Calculated properties

HSE06-D3(BJ)//r2SCAN+rVV10 gives the ligand transfer F* + Al(C2H5)3 → C2H5* + AlF(C2H5)2, which hands C2H5 to a top Zr atom (originally bonded to 5 F and 3 O) on F-terminated m-ZrO2(-111) (18.0 F nm⁻²) (simulation cell with a 1.33 nm² cross-section parallel to the surface) (remark: r2SCAN+rVV10 missed its lab check on barriers; a higher saddle may lie on the way; a lower path may exist; a more strongly bound state lies off this path; the starting site has a lower form; the surface is metastable, as it has a lower form) an overall barrier (largest rise from any state to a later one, desorption included) of 1.60 eV.

HSE06-D3(BJ)//r2SCAN+rVV10 gives the ligand transfer F* + In(CH3)3 → CH3* + InF(CH3)2, which hands CH3 to a top Zn atom (originally bonded to 4 F and 1 O) on F-terminated wurtzite ZnO(10-10) with 11.9 F/nm² (simulation cell with a 1.34 nm² cross-section parallel to the surface) (remark: r2SCAN+rVV10 missed its lab check on barriers; a higher saddle may lie on the way; a more strongly bound state lies off this path; the barrier may be largely the molecule's release from another site; the surface is metastable, as it has a lower form) an overall barrier (largest rise from any state to a later one, desorption included) of 1.55 eV.

HSE06-D3(BJ)//r2SCAN+rVV10 gives the etch step (*Si)SiH2F + H(g) → *Si• + SiH3F(g) (H• breaking the last Si-Si back bond) on Si(111):H (1 H per top Si) (computational cell spanning 1.15 nm² in the surface plane) (remark: this method missed its lab check on barriers; no saddle was found; semilocal DFT tends to lower or remove radicals' barriers) an overall barrier (largest rise from any state to a later one, desorption included) of 0.30 eV.

HSE06-D3(BJ)//r2SCAN+rVV10 with a CCSD(T) cluster correction predicts that the reaction GeH3(g) + H* → GeH4(g) (abstraction by a radical) at a surface Ge atom on Ge(110) surface covered with adsorbed hydrogen (cell cross-section 1.36 nm² parallel to the surface) (remark: r2SCAN+rVV10 missed its lab check on barriers; no saddle was found) has an overall barrier (largest rise from any state to a later one, desorption included) of 0.21 eV.

RPBE//r2SCAN+rVV10 gives the ligand transfer F* + SiCl4 → Cl* + SiFCl3, which hands Cl to a top Al atom (originally bonded to 2 O and 2 F; already with 1 Cl in place of as many F) on fluorinated α-Al2O3(0001), with 10.2 F per nm² (1.37 nm² cell) (remark: r2SCAN+rVV10 missed its lab check on barriers; a lower path may exist; other bonds change too; the product has a lower form; the starting surface has a lower form) an overall barrier (largest rise from any state to a later one, desorption included) of 2.53 eV.

RPBE on rescaled rev-vdW-DF2 geometries gives inward diffusion of O at the Pt(111) surface (the most weakly bound atom of an adsorbed layer of 10.6 O atoms/nm² (5 per cell), with the others left on the surface, from its most stable site up to 2.15 Å deep to that 2.15 to 4.3 Å deep) (remark: not checked against measurements; the layer reconstructs the surface, and other reconstructions may be lower; the saddle leads to a state with a displaced host atom) an overall barrier (without zero-point energy) of 0.99 eV.

r2SCAN+rVV10 gives the reaction O-H* + Ti(NMe2)4 → O-Ti(NMe2)3* + HNMe2 (first ligand exchange) on OH- and H-covered GaAs(110), each outermost Ga bearing one OH and each outermost As one H (cell cross-section 1.35 nm² parallel to the surface) (remark: this method missed its lab check on barriers; the path ends above the lowest product, and the step's own rise may be far lower) an overall barrier (largest rise from any state to a later one, desorption included) of 0.26 eV.

r2SCAN+rVV10 predicts that the etch step *OH + *OH → *O + H2O(g) (H2O forming from OH and a neighbouring OH; once the site has reacted with 2 HBr) on unpassivated IrO2(110) surface (simulation cell with a 1.20 nm² cross-section parallel to the surface) (remark: not checked against measurements; a better way to the gas may need less; a structure isn't fully relaxed; the initial surface may have a lower form) has an overall barrier (largest rise from any state to a later one, desorption included) of 3.79 eV.

rev-vdW-DF2//r2SCAN+rVV10 predicts that the etch step *TaF3 + *F → TaF4(g) (the Ta is an adatom, and takes F from the terrace) on Ta(110) whose terrace holds 0.8 F atoms per nm² (simulation cell with a 1.23 nm² cross-section parallel to the surface) (remark: not checked against measurements; a higher saddle may lie on the way; the open-shell product is less sure) has an overall barrier (largest rise from any state to a later one, desorption included) of 3.37 eV.

rev-vdW-DF2 predicts that F penetration into Pd(111) (1.7 F atoms/nm², from the most stable surface site to the most stable site 2.15–4.3 Å below the surface) (remark: not checked against measurements; the saddle leads to a state with a displaced host atom) has an overall barrier (without zero-point energy) of 3.78 eV, a zero-point correction to the barrier of 0.01 eV and a rate prefactor (300 °C) of 9.7e+11 s⁻¹.

HSE06-D3(BJ)//r2SCAN+rVV10 gives the ligand transfer F* + Si(CH3)3(OCH3) → OCH3* + SiF(CH3)3, which hands OCH3 to a top Li atom (originally bonded to 5 F) on (100) surface of LiF (simulation cell with a 1.18 nm² cross-section parallel to the surface) (remark: r2SCAN+rVV10 missed its lab check on barriers; a lower path may exist; a surface atom is also pulled from its site; the product has a lower form) an overall barrier (largest rise from any state to a later one, desorption included) of 3.22 eV.

rev-vdW-DF2//r2SCAN+rVV10 predicts that the ligand transfer F* + HBr → Br* + HF, which hands Br to a top In atom (originally bonded to 6 F) on (01-12) surface of InF3 (simulation cell with a 1.17 nm² cross-section parallel to the surface) (remark: r2SCAN+rVV10 missed its lab check on barriers; a more strongly bound state lies off this path) has an overall barrier (largest rise from any state to a later one, desorption included) of 0.53 eV.

rev-vdW-DF2//r2SCAN+rVV10 predicts that the reaction O-H* + SnMe(NMe2)3 → O-SnMe(NMe2)2* + HNMe2 (first ligand exchange) on amorphous InGaZnO4 with 6.9 OH per nm² (1.16 nm² cell) (remark: r2SCAN+rVV10 missed its lab check on barriers; no saddle was found; one patch of a glass that a learned potential made; the barrier from the intact adsorbed state is unknown) has an overall barrier (largest rise from any state to a later one, desorption included) of 0.83 eV.

rev-vdW-DF2 predicts that N penetration into W(100) (starting at the energetically preferred surface site and ending at the preferred site in the first 2.15 Å below the surface, 1.2 N atoms/nm²) (remark: this method missed its lab check) has an overall barrier (without zero-point energy) of 4.51 eV, a zero-point correction to the barrier of 0 eV and a rate prefactor (300 °C) of 5.1e+12 s⁻¹.

RPBE on rescaled rev-vdW-DF2 geometries predicts that F in-diffusion at the Ru/Si-terminated CsCl-type RuSi(110) surface (1.4 F nm⁻², initial state: lowest-energy site ≤ 2.15 Å deep, final state: lowest-energy site 2.15–4.3 Å deep) (remark: not checked against measurements; the shallow and deep sites lie at nearly one depth; a host atom moved far off its site; metastable, as a structure with a displaced host atom lies lower) has an overall barrier (without zero-point energy) of 0.05 eV.

RPBE//r2SCAN+rVV10 gives the reaction O-H* + VO(OiPr)3 → O-VO(OiPr)2* + iPrOH (first ligand exchange) on hydroxylated monoclinic HfO2(-111) surface with terminal and bridging OH densities of 2.3 and 2.3 nm⁻², respectively (cell cross-section 1.31 nm² parallel to the surface) (remark: r2SCAN+rVV10 missed its lab check on barriers; includes a rearrangement after desorption) an overall barrier (largest rise from any state to a later one, desorption included) of 1.01 eV.

r2SCAN+rVV10 on rescaled rev-vdW-DF2 geometries gives outward H diffusion at the Al-terminated (110) facet of γ-TiAl (indices of the four-atom cell, the most weakly bound atom of an adsorbed layer of 10.2 H atoms/nm² (7 per cell), with the others left on the surface, from its most stable site up to 2.15 Å deep to that on the surface) (remark: not checked against measurements; the slab may have a lower magnetic state) an overall barrier (without zero-point energy) of 0.80 eV.

RPBE//r2SCAN+rVV10 predicts that the reaction N-H* + BCl3 → N-BCl2* + HCl (first ligand exchange) on AlN(10-10) with NH2 and H coadsorbed on all surface Al and N sites, respectively (one per site) (calculated in a cell of 0.93 square nanometers) (remark: r2SCAN+rVV10 missed its lab check on barriers; the path ends above the lowest product, and the step's own rise may be far lower) has an overall barrier (largest rise from any state to a later one, desorption included) of 0.47 eV.

rev-vdW-DF2 predicts that F diffusion into the Si-terminated PtSi(011) surface (axis order b < a < c, weakest-bound atom of the adsorbed F layer, 5.1 nm⁻² or 4 per cell, with the others on the surface, most stable site (depth ≤ 2.37 Å) to most stable site (depth 2.37–4.73 Å)) (remark: not checked against measurements) has an overall barrier (without zero-point energy) of 1.85 eV, a zero-point correction to the barrier of -0.01 eV and a rate prefactor (300 °C) of 4e+12 s⁻¹.

r2SCAN+rVV10 on rescaled rev-vdW-DF2 geometries gives C penetration into Ti(0001) (starting at the energetically preferred surface site and ending at the preferred site in the first 2.15 Å below the surface, 1.9 C atoms/nm²) (remark: the same calculation in rev-vdW-DF2 missed its lab check; magnetic, but relaxed without spin) an overall barrier (without zero-point energy) of 0.18 eV.

BEEF-vdW on rescaled rev-vdW-DF2 geometries gives diffusion of S toward the bulk at the stepped Mo(321) surface (1.8 S atoms/nm², from the most stable surface site to the most stable site 2.15–4.3 Å below the surface) (remark: not checked against measurements; the saddle leads to a state with a displaced host atom) an overall barrier (without zero-point energy) of 6.72 eV.

RPBE on rescaled rev-vdW-DF2 geometries predicts that F diffusion into the Co/Si-terminated CoSi2(110) surface (initial state: most stable subsurface site down to 2.15 Å, final state: most stable site 2.15–4.3 Å deep, moving atom: the most weakly adsorbed of 8 F per cell (9.9 nm⁻²), others remain adsorbed) (remark: not checked against measurements; the shallow and deep sites lie at nearly one depth; the layer reconstructs the surface, and other reconstructions may be lower) has an overall barrier (without zero-point energy) of 0.59 eV.

r2SCAN+rVV10 on rescaled rev-vdW-DF2 geometries predicts that diffusion of F toward the bulk at the stepped Ir(211) surface (initial state: most stable subsurface site down to 2.15 Å, final state: most stable site 2.15–4.3 Å deep, moving atom: the most weakly adsorbed of 7 F per cell (9.6 nm⁻²), others remain adsorbed) (remark: not checked against measurements; metastable, as a structure with a displaced host atom lies over 1 eV lower; a lower minimum on the outer side makes the barrier from there higher; the saddle leads to a state with a displaced host atom) has an overall barrier (without zero-point energy) of 1.05 eV.

RPBE//r2SCAN+rVV10 gives the reaction OH* + HCOOH → O2CH* + H2O (surface group's replacement) on β-Ga2O3(010), hydroxylated, terminal OH 5.8 nm⁻², bridging OH 5.8 nm⁻² (cell cross-section 1.37 nm² parallel to the surface) (remark: not checked against measurements; no saddle was found; the barrier from the intact adsorbed state is unknown) an overall barrier (largest rise from any state to a later one, desorption included) of 0.15 eV.

r2SCAN+rVV10 predicts that the reaction O-Ni(C5H5)* + HCOOH → O-Ni(O2CH)* + CpH (co-reactant's ligand exchange; following O-H* + NiCp2 → O-Ni(C5H5)* + CpH; the grafted Ni is bonded to one O of the surface) on α-cristobalite SiO2(101) with 4.9 single silanols per nm² (1.63 nm² cell) (remark: this method missed its lab check on barriers; a barrierless path may exist; a higher saddle may lie on the way; a spin crossing wasn't calculated; the path ends above the lowest product, and the step's own rise may be far lower) has an overall barrier (largest rise from any state to a later one, desorption included) of 1.73 eV.

rev-vdW-DF2//r2SCAN+rVV10 gives the ligand transfer F* + SiBr4 → Br* + SiFBr3, which hands Br to a top Al atom (originally bonded to 4 F and 2 O) on non-crystalline AlOF (simulation cell with a 1.39 nm² cross-section parallel to the surface) (remark: r2SCAN+rVV10 missed its lab check on barriers; a lower path may exist; includes a rearrangement after desorption; one site of one small amorphous model; the barrier may be largely the molecule's release from another site; the starting site has a lower form) an overall barrier (largest rise from any state to a later one, desorption included) of 1.42 eV.

HSE06-D3(BJ)//r2SCAN+rVV10 gives the reaction O-Y(MeCp)2* + H2O → O-Y(MeCp)(OH)* + MeCpH (co-reactant's ligand exchange; following O-H* + Y(MeCp)3 → O-Y(MeCp)2* + MeCpH; the grafted Y is bonded to one O and one OH of the surface) on hydroxylated cubic bixbyite Y2O3(111) with 3.1 bridging OH groups per nm² (cell cross-section 1.94 nm² parallel to the surface) (remark: r2SCAN+rVV10 missed its lab check on barriers; the barrier may be largely the molecule's release from another site; the path ends above the lowest product, and the step's own rise may be far lower) an overall barrier (largest rise from any state to a later one, desorption included) of 1.46 eV.

BEEF-vdW on rescaled rev-vdW-DF2 geometries gives F diffusion into the Al-terminated Al3Ti(110) surface (1.4 F nm⁻², initial state: lowest-energy site ≤ 2.15 Å deep, final state: lowest-energy site 2.15–5 Å deep) (remark: not checked against measurements) an overall barrier (without zero-point energy) of 0.33 eV.

ωB97M-V//r2SCAN+rVV10 predicts that the reaction O-H* + Ti(NMe2)4 → O-Ti(NMe2)3* + HNMe2 (first ligand exchange) on OH-terminated 4H-SiC(0001) (one OH per surface Si) (cell cross-section 0.98 nm² parallel to the surface) (remark: r2SCAN+rVV10 missed its lab check on barriers; includes a rearrangement after desorption; on the hexagonally stacked one of this polytype's two terraces) has an overall barrier (largest rise from any state to a later one, desorption included) of 0.33 eV.

HSE06-D3(BJ)//r2SCAN+rVV10 predicts that the etch step *Mg + *OH + HCl(g) → *Mg-Cl + H2O(g) (HCl turning OH into H2O; once the site has reacted with 1 HCl) on MgO(100) (clean surface) (computational cell spanning 1.41 nm² in the surface plane) (remark: not checked against measurements; a higher saddle may lie on the way; includes a rearrangement after desorption) has an overall barrier (largest rise from any state to a later one, desorption included) of 1.19 eV.

rev-vdW-DF2 predicts that outward migration of hydrogen at the Si/Ti-terminated (0001) surface of Ti5Si3 (most weakly bound atom of a 10.4 atoms/nm² H adlayer (5 per cell), the rest remaining adsorbed, from its most stable site at a depth of 2.15–4.3 Å to its most stable subsurface site within 2.15 Å of the surface) (remark: not checked against measurements) has an overall barrier (without zero-point energy) of 0.34 eV, a zero-point correction to the barrier of 0.05 eV and a rate prefactor (300 °C) of 7e+12 s⁻¹.

rev-vdW-DF2 gives P penetration into Rh(100) (1.7 P atoms/nm², from the most stable surface site to the most stable site 2.15–4.3 Å below the surface) (remark: not checked against measurements; the saddle leads to a state with a displaced host atom) an overall barrier (without zero-point energy) of 3.65 eV, a zero-point correction to the barrier of 0.01 eV and a rate prefactor (300 °C) of 3.1e+12 s⁻¹.